formula & space group & theory & result \\
\hline
tetragonal BeSrI4 & I41/amd, #141 & r²SCAN+rVV10 & shear modulus of elasticity 7 GPa; E-modulus 19 GPa \\
triclinic Hf6BaN9 (221) & P-1, #2 & DFT (r2SCAN) & E_surf 1.20 J m-2 \\
rhombohedral TiLi2Cl6 (0001) & R-3, #148 & HSE06, with the vacuum from r²SCAN+rVV10 & HSE06 ionization potential 8.71 eV; electron affinity χ of the lowest-energy surface calculated with HSE06 5.30 eV \\
tetragonal ordered PdIn0.5Al0.5 & P4/mmm, #123 & DFT (r2SCAN) & volume per atom 15.8 Å³ per atom \\